Calculated properties

orthorhombic ScZr2In3 (Cmmm), (100) slab, 8.8 Å film by vdW-DF-cx (remark: doubtful: it includes the strain energy of another functional's geometry) => surface energy γ 1.42 J m⁻²
monoclinic AuSn2 (C2/c), (001) slab, 10.7 Å film by DFT-r2SCAN (remark: doubtful) => surface energy γ 0.52 J m⁻²